Relaxed structures from a DFT study of an Al vacancy near the interface of pseudomorphic Al0.25Ga0.75N on GaN(0001)

They can include metastable forms and reference structures, such as a clean host or a free molecule. Learned potentials proposed many of the starting structures, and made any amorphous part.

A periodic cell (Al19Ga140N160, charge +4, net moment 1 μB), relaxed in r2SCAN:
319
Lattice="12.7344 0 0 0 11.0283 0 0 0 25.7721" pbc="T T T"
N 3.169 1.839 0.636
N 6.342 1.837 0.693
N 9.532 1.84 0.674
N 12.721 1.839 0.712
N 1.579 4.594 0.718
N 4.761 4.594 0.713
N 7.941 4.594 0.716
N 11.129 4.595 0.72
N 3.171 7.355 0.718
N 6.351 7.354 0.672
N 9.536 7.355 0.719
N 12.722 7.351 0.676
N 1.579 10.113 0.71
N 4.758 10.119 0.695
N 7.946 10.11 0.718
N 11.125 10.108 0.723
Ga 1.585 0.925 1.348
Ga 4.751 0.926 1.348
Ga 6.351 9.189 1.349
Ga 7.945 0.924 1.35
Ga 11.12 0.922 1.355
Ga 3.17 3.666 1.35
Ga 6.355 3.673 1.361
Ga 9.535 3.671 1.357
Ga 12.717 3.676 1.367
Ga 1.573 6.44 1.36
Ga 4.768 6.44 1.358
Ga 7.94 6.438 1.356
Ga 11.133 6.438 1.357
Ga 3.171 9.195 1.359
Ga 9.536 9.19 1.369
Ga 12.72 9.185 1.355
N 1.586 0.924 3.293
N 4.761 0.924 3.292
N 7.947 0.924 3.296
N 11.131 0.924 3.299
N 3.175 3.674 3.294
N 6.356 3.676 3.302
N 9.54 3.677 3.301
N 12.725 3.679 3.306
N 1.582 6.436 3.302
N 4.768 6.435 3.3
N 7.947 6.437 3.301
N 11.135 6.438 3.302
N 3.175 9.195 3.3
N 6.354 9.193 3.295
N 9.54 9.194 3.309
N 12.726 9.192 3.3
Ga 3.174 1.84 3.947
Ga 6.355 1.839 3.943
Ga 9.539 1.841 3.945
Ga 12.725 1.839 3.942
Ga 1.584 4.597 3.943
Ga 4.765 4.596 3.942
Ga 7.949 4.598 3.943
Ga 11.132 4.599 3.943
Ga 3.175 7.356 3.942
Ga 6.357 7.357 3.945
Ga 9.541 7.354 3.944
Ga 12.725 7.356 3.947
Ga 1.583 10.114 3.941
Ga 4.766 10.114 3.942
Ga 7.946 10.114 3.942
Ga 11.134 10.113 3.943
N -0.001 1.841 5.892
N 3.182 1.842 5.895
N 6.363 1.841 5.893
N 9.547 1.841 5.894
N 1.591 4.599 5.892
N 4.772 4.598 5.892
N 7.955 4.598 5.893
N 11.14 4.599 5.892
N 3.181 7.358 5.892
N 6.364 7.358 5.894
N 9.548 7.356 5.894
N 12.732 7.357 5.895
N 1.59 10.115 5.892
N 4.772 10.115 5.893
N 7.955 10.114 5.893
N 11.141 10.114 5.892
Ga 1.591 0.923 6.533
Ga 4.775 0.923 6.535
Ga 7.958 0.923 6.532
Ga 11.143 0.923 6.53
Ga -0.001 3.68 6.53
Ga 3.182 3.68 6.533
Ga 6.366 3.679 6.532
Ga 9.55 3.68 6.53
Ga 1.591 6.437 6.53
Ga 4.774 6.438 6.528
Ga 7.959 6.437 6.529
Ga 11.142 6.437 6.531
Ga -0.001 9.195 6.53
Ga 3.183 9.196 6.532
Ga 6.365 9.196 6.532
Ga 9.551 9.194 6.53
N 1.596 0.925 8.488
N 4.778 0.924 8.492
N 7.962 0.926 8.488
N 11.147 0.924 8.483
N 0.002 3.681 8.485
N 3.185 3.68 8.488
N 6.37 3.68 8.489
N 9.555 3.682 8.483
N 1.594 6.439 8.483
N 4.777 6.439 8.482
N 7.962 6.439 8.482
N 11.146 6.438 8.484
N 0.003 9.197 8.484
N 3.187 9.197 8.49
N 6.368 9.198 8.488
N 9.555 9.197 8.486
Ga 0.001 1.843 9.116
Ga 3.185 1.844 9.119
Ga 6.37 1.842 9.12
Ga 9.557 1.845 9.113
Ga 1.592 4.602 9.115
Ga 4.776 4.603 9.112
Ga 7.965 4.602 9.113
Ga 11.145 4.602 9.117
Ga 0.001 7.359 9.114
Ga 3.185 7.356 9.114
Ga 6.37 7.356 9.11
Ga 9.554 7.357 9.115
Ga 1.591 10.116 9.117
Ga 4.778 10.116 9.122
Ga 7.962 10.115 9.114
Ga 11.147 10.117 9.118
N 0.009 1.843 11.076
N 3.193 1.844 11.087
N 6.376 1.841 11.091
N 9.566 1.845 11.072
N 1.598 4.604 11.075
N 4.782 4.607 11.073
N 7.974 4.604 11.072
N 11.151 4.602 11.077
N 0.007 7.362 11.072
N 3.189 7.357 11.075
N 6.377 7.358 11.068
N 9.561 7.356 11.074
N 1.595 10.118 11.079
N 4.784 10.119 11.094
N 7.968 10.116 11.076
N 11.155 10.12 11.08
Ga 1.595 0.924 11.699
Ga 4.782 0.928 11.704
Ga 7.982 0.924 11.692
Ga 11.156 0.928 11.708
Ga 0.007 3.68 11.696
Ga 3.19 3.692 11.693
Ga 6.379 3.693 11.678
Ga 9.564 3.682 11.703
Ga 1.595 6.441 11.7
Ga 4.785 6.445 11.697
Ga 7.97 6.442 11.698
Ga 11.154 6.439 11.703
Ga 0.007 9.195 11.708
Ga 3.182 9.193 11.688
Ga 6.384 9.19 11.691
Ga 9.565 9.195 11.69
N 6.386 3.698 13.639
N 9.568 9.198 13.647
N 1.632 0.943 13.676
N 4.76 0.947 13.732
N 8.022 0.942 13.671
N 11.138 0.946 13.685
N 9.568 3.647 13.673
N 0.012 3.674 13.657
N 3.193 3.663 13.664
N 1.568 6.46 13.669
N 4.817 6.465 13.667
N 7.944 6.461 13.668
N 11.187 6.457 13.672
N 0.016 9.167 13.682
N 3.181 9.193 13.656
N 6.388 9.157 13.669
Al 3.164 1.875 14.221
Ga 6.427 1.871 14.21
Ga 4.787 10.072 14.218
Ga 0.021 1.843 14.293
Al 9.583 1.85 14.263
Ga 1.594 4.61 14.269
Ga 4.788 4.612 14.259
Ga 7.986 4.611 14.265
Ga 11.159 4.603 14.275
Ga 3.189 7.347 14.27
Al 0.01 7.361 14.262
Al 6.384 7.351 14.255
Ga 9.569 7.36 14.268
Ga 1.597 10.123 14.284
Ga 7.983 10.112 14.264
Ga 11.156 10.117 14.276
N 9.585 1.845 16.172
N 3.194 1.875 16.164
N 6.409 1.89 16.244
N 1.566 4.587 16.23
N 4.832 4.592 16.221
N 7.95 4.585 16.236
N 11.195 4.578 16.245
N 0.01 7.366 16.166
N 3.194 7.392 16.242
N 6.382 7.362 16.162
N 9.567 7.397 16.236
N 8.005 10.1 16.239
N 11.125 10.102 16.246
N 0.059 1.864 16.294
N 1.64 10.12 16.28
N 4.757 10.088 16.256
Ga 4.798 0.936 16.388
Ga 8.01 0.92 16.806
Ga 11.173 0.923 16.838
Al 0.02 3.683 16.839
Ga 3.201 3.716 16.84
Al 6.385 3.708 16.804
Ga 9.573 3.681 16.829
Ga 1.587 6.44 16.826
Ga 4.795 6.446 16.824
Ga 7.976 6.446 16.814
Ga 11.159 6.441 16.826
Ga 0.002 9.19 16.826
Al 3.181 9.182 16.82
Ga 6.4 9.182 16.809
Al 9.57 9.193 16.828
Ga 1.668 0.939 16.867
N 0.009 3.672 18.743
N 6.379 3.71 18.712
N 3.189 3.871 18.729
N 3.162 9.165 18.726
N 9.552 9.204 18.73
N 8.029 0.935 18.783
N 11.165 0.94 18.81
N 9.561 3.638 18.799
N 1.529 6.473 18.794
N 4.835 6.485 18.796
N 7.948 6.467 18.783
N 11.17 6.453 18.793
N 6.388 9.162 18.786
N 12.72 9.159 18.797
N 1.763 0.958 18.979
Al 9.618 1.848 19.402
Ga 1.58 4.602 19.388
Ga 4.779 4.612 19.389
Ga 8.007 4.644 19.404
Ga 11.152 4.605 19.409
Ga 3.164 7.28 19.398
Al 6.404 7.326 19.398
Al 12.708 7.348 19.402
Ga 9.566 7.371 19.406
Ga 7.987 10.105 19.421
Ga 11.132 10.111 19.418
Ga 12.723 1.893 19.471
Ga 6.692 2.046 19.485
Ga 4.756 9.75 19.499
Ga 1.569 9.981 19.462
N 2.982 1.225 19.612
N 3.014 1.422 20.871
N 9.517 1.838 21.284
N 6.335 1.88 21.326
N 12.701 7.342 21.29
N 6.37 7.354 21.284
N 12.67 1.884 21.396
N 1.524 4.575 21.355
N 4.803 4.581 21.351
N 7.907 4.572 21.353
N 11.157 4.573 21.364
N 3.17 7.377 21.356
N 9.536 7.389 21.36
N 1.58 10.03 21.381
N 4.731 10.049 21.355
N 7.978 10.091 21.363
N 11.085 10.09 21.369
Ga 4.781 0.878 21.895
Ga 1.431 0.844 21.986
Ga 7.973 0.901 22.001
Ga 11.078 0.912 22.003
Al 6.354 3.7 21.996
Ga 9.537 3.669 21.985
Al 12.696 3.682 22.005
Ga 3.16 3.964 22.047
Ga 7.954 6.433 21.988
Ga 11.12 6.427 21.988
Ga 1.54 6.47 21.988
Ga 4.792 6.478 21.986
Ga 12.67 9.147 22.005
Al 3.142 9.158 22.011
Ga 6.397 9.16 22.008
Al 9.538 9.179 21.987
N 4.697 0.949 23.825
N 1.606 0.938 23.891
N 7.965 0.941 23.925
N 11.08 0.937 23.938
N 3.164 3.638 23.902
N 9.531 3.634 23.926
N 6.35 3.674 23.86
N 12.712 3.679 23.877
N 1.539 6.453 23.927
N 4.796 6.452 23.924
N 7.906 6.452 23.928
N 11.158 6.452 23.931
N 12.71 9.147 23.938
N 3.164 9.184 23.87
N 6.348 9.152 23.931
N 9.529 9.19 23.868
Al 3.157 1.833 24.523
Ga 6.339 1.843 24.531
Ga 4.749 10.109 24.533
Al 9.528 1.843 24.563
Ga 12.703 1.848 24.552
Ga 1.542 4.601 24.567
Ga 4.786 4.6 24.562
Ga 7.946 4.595 24.552
Ga 11.12 4.597 24.556
Ga 3.167 7.35 24.559
Al 12.71 7.35 24.565
Al 6.356 7.351 24.563
Ga 9.534 7.357 24.554
Ga 1.573 10.097 24.552
Ga 7.951 10.105 24.558
Ga 11.113 10.104 24.561

A periodic cell (Al19Ga140N160, charge +4, net moment 1 μB), relaxed in r2SCAN:
319
Lattice="12.7344 0 0 0 11.0283 0 0 0 25.7721" pbc="T T T"
N 3.177 1.85 0.638
N 6.352 1.849 0.697
N 9.543 1.85 0.674
N 12.729 1.85 0.722
N 1.587 4.605 0.714
N 4.768 4.606 0.71
N 7.95 4.607 0.719
N 11.137 4.606 0.721
N 3.179 7.369 0.722
N 6.361 7.367 0.673
N 9.544 7.366 0.717
N 12.729 7.365 0.676
N 1.587 10.122 0.719
N 4.767 10.131 0.697
N 7.954 10.12 0.717
N 11.135 10.12 0.718
Ga 1.595 0.937 1.359
Ga 4.76 0.938 1.356
Ga 7.954 0.934 1.357
Ga 11.126 0.931 1.366
Ga 3.178 3.679 1.356
Ga 6.36 3.686 1.366
Ga 9.544 3.682 1.365
Ga 12.728 3.691 1.375
Ga 1.581 6.449 1.363
Ga 4.777 6.449 1.363
Ga 7.948 6.45 1.363
Ga 11.14 6.448 1.363
Ga 3.183 9.205 1.372
Ga 6.359 9.199 1.357
Ga 9.544 9.199 1.374
Ga 12.725 9.194 1.366
N 1.592 0.928 3.297
N 4.767 0.928 3.295
N 7.953 0.928 3.297
N 11.136 0.927 3.304
N 3.18 3.678 3.296
N 6.361 3.681 3.302
N 9.545 3.681 3.304
N 12.731 3.683 3.309
N 1.587 6.44 3.302
N 4.773 6.44 3.302
N 7.952 6.442 3.303
N 11.14 6.442 3.303
N 3.181 9.199 3.306
N 6.359 9.198 3.298
N 9.545 9.198 3.31
N 12.731 9.196 3.304
Ga 6.361 1.844 3.947
Ga 12.731 1.844 3.947
Ga 1.59 4.601 3.947
Ga 4.771 4.6 3.946
Ga 7.954 4.602 3.946
Ga 11.137 4.603 3.948
Ga 3.18 7.358 3.947
Ga 6.363 7.36 3.95
Ga 9.546 7.358 3.948
Ga 1.588 10.117 3.948
Ga 4.772 10.119 3.949
Ga 7.952 10.117 3.946
Ga 11.139 10.116 3.949
Ga 3.18 1.845 3.953
Ga 9.544 1.845 3.951
Ga 12.73 7.358 3.951
N -0.001 1.839 5.895
N 3.182 1.84 5.899
N 6.363 1.839 5.896
N 9.547 1.839 5.897
N 1.592 4.596 5.895
N 4.773 4.596 5.895
N 7.955 4.596 5.895
N 11.14 4.597 5.895
N 3.182 7.355 5.895
N 6.364 7.356 5.897
N 9.548 7.353 5.896
N 12.733 7.354 5.897
N 1.591 10.112 5.897
N 4.773 10.113 5.897
N 7.955 10.112 5.896
N 11.141 10.111 5.896
Ga 1.59 0.921 6.533
Ga 4.774 0.921 6.535
Ga 7.955 0.921 6.531
Ga 11.141 0.92 6.529
Ga 3.182 3.677 6.533
Ga 6.365 3.677 6.532
Ga 9.549 3.678 6.529
Ga 12.732 3.678 6.529
Ga 1.59 6.434 6.529
Ga 4.773 6.434 6.529
Ga 7.957 6.434 6.529
Ga 11.14 6.434 6.53
Ga 3.182 9.192 6.532
Ga 6.364 9.192 6.532
Ga 9.548 9.191 6.528
Ga 12.732 9.191 6.529
N 1.593 0.917 8.491
N 4.775 0.916 8.495
N 7.957 0.917 8.49
N 11.143 0.916 8.485
N 0 3.674 8.487
N 3.184 3.671 8.491
N 6.367 3.672 8.493
N 9.551 3.674 8.485
N 1.592 6.429 8.485
N 4.775 6.429 8.486
N 7.959 6.43 8.486
N 11.143 6.43 8.486
N 0 9.186 8.485
N 3.185 9.186 8.494
N 6.365 9.187 8.491
N 9.551 9.187 8.486
Ga 3.184 1.835 9.115
Ga 6.367 1.834 9.117
Ga 9.553 1.836 9.105
Ga 12.733 1.836 9.11
Ga 1.591 4.593 9.11
Ga 4.775 4.593 9.111
Ga 7.963 4.593 9.11
Ga 11.143 4.593 9.111
Ga 0.001 7.347 9.109
Ga 3.183 7.343 9.111
Ga 6.367 7.346 9.107
Ga 9.552 7.347 9.109
Ga 1.589 10.105 9.109
Ga 4.777 10.106 9.115
Ga 7.96 10.105 9.108
Ga 11.144 10.106 9.108
N 0 1.831 11.077
N 3.187 1.829 11.091
N 6.367 1.829 11.096
N 9.555 1.832 11.069
N 1.596 4.588 11.077
N 4.775 4.59 11.079
N 7.966 4.589 11.077
N 11.145 4.588 11.077
N 0.004 7.34 11.072
N 3.185 7.335 11.079
N 6.369 7.34 11.073
N 9.555 7.341 11.075
N 1.588 10.1 11.076
N 4.78 10.104 11.094
N 7.962 10.102 11.075
N 11.147 10.102 11.073
Ga 1.585 0.907 11.686
Ga 4.775 0.912 11.696
Ga 7.973 0.909 11.683
Ga 11.143 0.91 11.69
Ga 0.003 3.671 11.688
Ga 3.184 3.675 11.69
Ga 6.371 3.68 11.679
Ga 9.557 3.667 11.694
Ga 1.589 6.421 11.7
Ga 4.779 6.425 11.698
Ga 7.965 6.427 11.694
Ga 11.147 6.424 11.696
Ga 3.177 9.173 11.671
Ga 6.379 9.173 11.683
Ga 9.557 9.18 11.681
Ga 12.731 9.175 11.691
N 3.177 9.163 13.641
N 9.556 9.179 13.643
N 1.612 0.918 13.667
N 4.748 0.923 13.74
N 8.005 0.922 13.668
N 11.114 0.922 13.666
N 3.187 3.636 13.675
N 9.559 3.63 13.671
N 0.01 3.668 13.656
N 6.371 3.681 13.654
N 1.563 6.427 13.683
N 4.809 6.433 13.683
N 7.938 6.441 13.67
N 11.178 6.438 13.671
N -0.001 9.134 13.667
N 6.382 9.132 13.668
Al 3.146 1.842 14.206
Al 9.566 1.83 14.25
Ga 6.415 1.851 14.206
Ga 4.779 10.043 14.2
Ga 1.583 10.085 14.246
Ga 12.723 1.83 14.253
Ga 1.597 4.579 14.283
Ga 4.773 4.583 14.273
Ga 7.978 4.593 14.261
Ga 11.15 4.587 14.267
Al 0.001 7.333 14.257
Ga 3.181 7.325 14.264
Al 6.378 7.327 14.251
Ga 9.562 7.342 14.261
Ga 7.973 10.093 14.254
Ga 11.147 10.095 14.26
N 3.162 1.818 16.162
N 9.555 1.828 16.16
N 12.732 1.864 16.227
N 7.938 4.567 16.237
N 11.188 4.563 16.242
N 0.011 7.324 16.167
N 6.371 7.333 16.164
N 3.186 7.367 16.244
N 9.56 7.379 16.235
N 1.623 10.062 16.22
N 4.749 10.053 16.242
N 7.994 10.081 16.236
N 11.118 10.077 16.235
N 6.383 1.87 16.25
N 1.599 4.535 16.29
N 4.798 4.549 16.276
Ga 4.782 0.895 16.363
Ga 1.575 0.886 16.771
Ga 7.988 0.902 16.802
Ga 11.141 0.904 16.811
Al 0.006 3.659 16.83
Al 6.382 3.684 16.812
Ga 9.566 3.662 16.817
Ga 1.59 6.41 16.826
Ga 4.782 6.427 16.814
Ga 7.973 6.428 16.811
Ga 11.152 6.421 16.825
Al 3.167 9.164 16.8
Ga 6.393 9.16 16.797
Al 9.562 9.176 16.819
Ga 12.729 9.156 16.815
Ga 3.206 3.612 16.855
N 1.373 0.78 18.698
N 0.01 3.665 18.739
N 6.387 3.711 18.721
N 3.162 9.167 18.713
N 9.546 9.194 18.722
N 8.001 0.931 18.781
N 11.101 0.92 18.785
N 9.561 3.631 18.791
N 1.565 6.406 18.803
N 11.175 6.44 18.794
N 4.811 6.462 18.794
N 7.946 6.462 18.783
N 6.385 9.149 18.777
N 12.724 9.114 18.788
N 3.231 3.512 18.968
Al 9.592 1.843 19.396
Ga 12.684 1.86 19.407
Ga 8.026 4.644 19.408
Ga 11.147 4.598 19.408
Ga 3.155 7.298 19.416
Al 6.407 7.328 19.398
Al 12.724 7.326 19.399
Ga 9.571 7.368 19.403
Ga 1.568 10.043 19.409
Ga 7.987 10.101 19.416
Ga 11.138 10.092 19.395
Ga 6.674 2.038 19.499
Ga 1.531 4.583 19.471
Ga 4.882 4.669 19.458
Ga 4.759 9.742 19.488
N 3.593 2.316 19.599
N 3.451 2.193 20.857
N 9.54 1.857 21.279
N 6.372 7.389 21.279
N 12.724 7.359 21.285
N 4.726 10.118 21.328
N 6.39 1.91 21.352
N 12.721 1.903 21.355
N 1.524 4.624 21.393
N 4.84 4.646 21.374
N 7.93 4.597 21.354
N 11.171 4.582 21.361
N 3.179 7.42 21.36
N 9.551 7.403 21.355
N 1.618 10.096 21.353
N 7.993 10.111 21.357
N 11.106 10.105 21.354
Ga 4.82 0.932 21.906
Ga 7.999 0.92 22.01
Ga 11.084 0.925 21.992
Al 6.383 3.734 22.014
Ga 9.551 3.688 21.992
Al 12.713 3.705 22.012
Ga 3.173 3.852 21.989
Ga 11.136 6.441 21.988
Ga 1.563 6.488 22.009
Ga 4.795 6.508 22.005
Ga 7.963 6.46 21.99
Al 3.159 9.202 22.007
Ga 6.408 9.194 22.005
Al 9.553 9.194 21.983
Ga 12.683 9.154 21.992
Ga 1.323 0.789 22.066
N 4.711 0.971 23.828
N 1.614 0.954 23.91
N 7.983 0.955 23.929
N 11.098 0.955 23.925
N 3.177 3.652 23.889
N 6.363 3.696 23.869
N 9.543 3.651 23.928
N 12.724 3.692 23.878
N 1.553 6.475 23.937
N 4.805 6.477 23.932
N 7.916 6.473 23.925
N 11.171 6.468 23.927
N 3.178 9.209 23.865
N 6.356 9.174 23.923
N 9.543 9.207 23.861
N 12.728 9.165 23.925
Al 3.177 1.863 24.531
Ga 6.357 1.865 24.54
Ga 4.761 10.13 24.54
Al 9.541 1.859 24.568
Ga 12.701 1.878 24.577
Ga 1.571 4.613 24.56
Ga 4.781 4.615 24.557
Ga 7.957 4.615 24.562
Ga 11.132 4.614 24.563
Ga 3.18 7.37 24.569
Al 6.365 7.37 24.568
Ga 9.546 7.373 24.556
Al 12.722 7.364 24.57
Ga 1.59 10.096 24.575
Ga 7.964 10.12 24.563
Ga 11.126 10.119 24.561

A periodic cell (Al19Ga140N160, charge +3), relaxed in r2SCAN:
319
Lattice="12.7344 0 0 0 11.0283 0 0 0 25.7721" pbc="T T T"
N 3.173 1.844 0.642
N 6.345 1.842 0.69
N 9.535 1.845 0.671
N 12.725 1.845 0.704
N 1.582 4.6 0.704
N 4.759 4.598 0.699
N 7.942 4.6 0.715
N 11.129 4.602 0.718
N 3.173 7.364 0.714
N 6.353 7.359 0.668
N 9.537 7.361 0.716
N 12.723 7.361 0.671
N 1.583 10.122 0.7
N 4.762 10.126 0.689
N 7.948 10.114 0.715
N 11.129 10.115 0.716
Ga 1.587 0.931 1.345
Ga 4.754 0.931 1.346
Ga 7.947 0.93 1.346
Ga 11.126 0.929 1.349
Ga 3.17 3.673 1.345
Ga 1.575 6.443 1.349
Ga 4.768 6.441 1.349
Ga 6.351 9.193 1.345
Ga 12.725 9.193 1.349
Ga 6.35 3.679 1.353
Ga 9.537 3.677 1.355
Ga 12.723 3.683 1.357
Ga 7.94 6.443 1.353
Ga 11.136 6.445 1.354
Ga 3.173 9.203 1.352
Ga 9.54 9.196 1.365
N 1.588 0.926 3.292
N 4.764 0.925 3.292
N 7.949 0.925 3.294
N 11.133 0.926 3.296
N 3.175 3.676 3.292
N 6.357 3.678 3.297
N 9.541 3.679 3.3
N 12.727 3.68 3.301
N 1.583 6.438 3.296
N 4.769 6.436 3.295
N 7.948 6.439 3.299
N 11.136 6.44 3.3
N 3.177 9.197 3.297
N 6.356 9.194 3.293
N 9.542 9.195 3.307
N 12.729 9.194 3.296
Ga 3.176 1.842 3.943
Ga 6.358 1.841 3.939
Ga 9.542 1.842 3.942
Ga 12.728 1.842 3.938
Ga 1.585 4.599 3.938
Ga 4.766 4.598 3.938
Ga 7.95 4.599 3.938
Ga 11.135 4.6 3.939
Ga 3.176 7.356 3.936
Ga 6.358 7.357 3.941
Ga 9.543 7.355 3.941
Ga 12.728 7.357 3.942
Ga 1.585 10.115 3.938
Ga 4.768 10.115 3.939
Ga 7.949 10.114 3.938
Ga 11.137 10.114 3.938
N 3.181 1.839 5.896
N 6.362 1.839 5.893
N 9.547 1.839 5.894
N 12.732 1.839 5.891
N 1.59 4.597 5.892
N 4.771 4.596 5.892
N 7.954 4.596 5.892
N 11.139 4.597 5.892
N 3.18 7.355 5.89
N 6.363 7.355 5.894
N 9.547 7.353 5.894
N 12.732 7.354 5.894
N 1.59 10.112 5.892
N 4.772 10.112 5.894
N 7.954 10.111 5.893
N 11.14 10.111 5.891
Ga 1.589 0.92 6.528
Ga 4.773 0.92 6.53
Ga 7.955 0.92 6.527
Ga 11.141 0.92 6.525
Ga 3.18 3.678 6.528
Ga 6.364 3.677 6.527
Ga 9.548 3.678 6.525
Ga 12.731 3.678 6.525
Ga 1.589 6.435 6.525
Ga 4.771 6.435 6.524
Ga 7.956 6.434 6.525
Ga 11.14 6.434 6.527
Ga 3.181 9.191 6.527
Ga 6.363 9.192 6.527
Ga 9.549 9.192 6.525
Ga 12.732 9.192 6.525
N 1.594 0.918 8.489
N 4.777 0.917 8.494
N 7.96 0.919 8.489
N 11.145 0.917 8.484
N 0.001 3.675 8.486
N 3.184 3.674 8.489
N 6.368 3.674 8.491
N 9.553 3.676 8.485
N 1.593 6.432 8.485
N 4.775 6.431 8.484
N 7.96 6.431 8.485
N 11.145 6.432 8.486
N 0.002 9.189 8.485
N 3.186 9.188 8.492
N 6.367 9.189 8.49
N 9.554 9.189 8.487
Ga 0.001 1.838 9.111
Ga 3.185 1.836 9.114
Ga 6.37 1.836 9.115
Ga 9.556 1.838 9.108
Ga 1.591 4.595 9.112
Ga 4.775 4.595 9.11
Ga 7.964 4.594 9.111
Ga 11.144 4.595 9.114
Ga 3.184 7.347 9.114
Ga 6.368 7.347 9.108
Ga 9.554 7.349 9.111
Ga 0.002 7.351 9.112
Ga 1.591 10.107 9.111
Ga 4.777 10.107 9.116
Ga 7.962 10.107 9.109
Ga 11.147 10.109 9.113
N 0.006 1.835 11.078
N 3.191 1.833 11.089
N 6.374 1.832 11.095
N 9.563 1.835 11.073
N 1.596 4.593 11.079
N 4.777 4.594 11.078
N 7.968 4.592 11.079
N 11.149 4.593 11.082
N 3.187 7.342 11.084
N 6.371 7.342 11.074
N 9.558 7.345 11.077
N 0.007 7.35 11.078
N 1.594 10.106 11.079
N 4.782 10.104 11.096
N 7.966 10.104 11.077
N 11.155 10.108 11.081
Ga 1.59 0.913 11.693
Ga 4.781 0.914 11.697
Ga 7.98 0.912 11.688
Ga 11.153 0.916 11.704
Ga 0.005 3.672 11.699
Ga 3.185 3.68 11.692
Ga 6.373 3.683 11.683
Ga 9.56 3.671 11.701
Ga 1.591 6.427 11.708
Ga 4.781 6.428 11.705
Ga 7.967 6.43 11.699
Ga 11.152 6.431 11.704
Ga 0.006 9.184 11.708
Ga 3.178 9.18 11.687
Ga 6.382 9.175 11.689
Ga 9.564 9.184 11.688
N 9.568 9.185 13.649
N 1.625 0.929 13.67
N 4.761 0.926 13.727
N 8.019 0.925 13.671
N 11.133 0.933 13.682
N 3.186 3.642 13.67
N 9.561 3.635 13.675
N 0.011 3.669 13.666
N 6.372 3.685 13.656
N 1.566 6.438 13.688
N 4.81 6.436 13.687
N 7.941 6.444 13.675
N 11.186 6.449 13.677
N 6.388 9.133 13.672
N 0.018 9.153 13.687
N 3.177 9.176 13.66
Al 3.163 1.849 14.208
Ga 6.424 1.852 14.21
Ga 4.788 10.051 14.212
Ga 0.014 1.834 14.29
Al 9.579 1.836 14.263
Ga 1.598 4.588 14.291
Ga 4.769 4.584 14.285
Ga 7.978 4.595 14.27
Ga 11.152 4.596 14.275
Al 0.009 7.35 14.273
Ga 3.185 7.333 14.279
Al 6.378 7.327 14.263
Ga 9.565 7.348 14.272
Ga 1.595 10.116 14.289
Ga 7.981 10.095 14.264
Ga 11.157 10.104 14.278
N 3.198 1.831 16.14
N 9.579 1.832 16.171
N 6.406 1.866 16.243
N 7.931 4.565 16.242
N 11.181 4.579 16.243
N 6.365 7.325 16.173
N 0.019 7.356 16.181
N 9.559 7.384 16.24
N 4.765 10.06 16.247
N 8.004 10.078 16.24
N 11.131 10.089 16.248
N 0.044 1.868 16.279
N 4.784 4.54 16.282
N 1.587 4.551 16.28
N 3.191 7.38 16.254
N 1.647 10.125 16.285
Ga 4.803 0.902 16.383
Ga 8.01 0.9 16.811
Ga 11.17 0.914 16.839
Al 6.374 3.676 16.819
Ga 9.564 3.669 16.832
Al 12.731 3.679 16.845
Ga 1.591 6.422 16.839
Ga 4.775 6.412 16.84
Ga 7.972 6.426 16.823
Ga 11.158 6.44 16.838
Ga 0.019 9.191 16.846
Al 3.184 9.178 16.824
Ga 6.402 9.152 16.811
Al 9.575 9.182 16.832
Ga 1.652 0.954 16.879
Ga 3.177 3.608 16.878
N 6.355 3.666 18.719
N 12.69 3.701 18.735
N 3.186 9.18 18.724
N 9.571 9.2 18.73
N 8.034 0.912 18.782
N 11.171 0.941 18.803
N 9.545 3.635 18.799
N 1.558 6.415 18.804
N 4.781 6.372 18.812
N 7.94 6.447 18.788
N 11.185 6.481 18.799
N 6.394 9.111 18.783
N 0.063 9.206 18.812
N 1.802 1.152 18.932
N 3.078 3.383 18.93
Al 9.623 1.842 19.407
Ga 0.004 1.915 19.448
Ga 4.751 4.498 19.445
Ga 1.514 4.564 19.448
Ga 7.989 4.625 19.415
Ga 11.126 4.628 19.418
Ga 3.157 7.287 19.424
Al 6.375 7.271 19.408
Al 0.012 7.374 19.411
Ga 9.564 7.372 19.412
Ga 7.996 10.08 19.424
Ga 11.163 10.112 19.419
Ga 1.656 10.16 19.447
N 3.059 1.909 19.459
Ga 6.693 2.006 19.502
Ga 4.784 9.739 19.506
N 3.086 1.895 21.015
N 9.526 1.844 21.285
N 6.35 1.883 21.338
N 6.347 7.356 21.284
N 12.722 7.373 21.291
N 4.728 10.098 21.34
N 12.69 1.907 21.378
N 1.511 4.604 21.377
N 4.781 4.572 21.366
N 7.901 4.579 21.355
N 11.145 4.595 21.365
N 3.17 7.403 21.361
N 9.534 7.399 21.36
N 1.62 10.115 21.369
N 7.982 10.091 21.361
N 11.099 10.102 21.364
Ga 1.537 0.945 21.937
Ga 4.715 0.952 21.866
Ga 3.13 3.71 21.938
Ga 7.976 0.905 22.005
Ga 11.109 0.928 21.994
Al 6.345 3.706 21.999
Ga 9.534 3.678 21.989
Al 12.69 3.702 22.004
Ga 4.765 6.447 21.988
Ga 7.946 6.445 21.988
Ga 1.555 6.462 21.996
Ga 11.135 6.454 21.987
Al 3.147 9.192 22.001
Ga 6.388 9.174 22.004
Al 9.55 9.191 21.986
Ga 12.714 9.194 21.986
N 4.699 0.962 23.821
N 7.972 0.946 23.926
N 11.088 0.948 23.93
N 1.618 0.961 23.876
N 3.16 3.631 23.875
N 9.531 3.645 23.927
N 6.35 3.683 23.86
N 12.709 3.691 23.874
N 1.544 6.465 23.931
N 4.793 6.457 23.922
N 7.907 6.461 23.925
N 11.163 6.467 23.928
N 3.171 9.199 23.862
N 6.349 9.16 23.925
N 9.536 9.2 23.865
N 12.723 9.164 23.925
Al 3.163 1.849 24.527
Ga 6.337 1.848 24.523
Ga 12.717 1.857 24.539
Ga 1.567 4.601 24.539
Ga 4.756 4.595 24.535
Ga 1.581 10.125 24.535
Ga 4.752 10.128 24.523
Al 9.534 1.85 24.56
Ga 7.94 4.602 24.552
Ga 11.125 4.609 24.554
Ga 3.17 7.363 24.552
Al 6.35 7.355 24.557
Ga 9.537 7.366 24.551
Al 12.719 7.365 24.558
Ga 7.954 10.111 24.555
Ga 11.124 10.115 24.551
